DFT results

ordered W0.5Mo0.5O3 (Pm), +2% (001) biaxial strain, out-of-plane dimension fixed
functional: LDA
remark: doubtful
hole effective mass (harmonic mean over directions): 1.810 m_0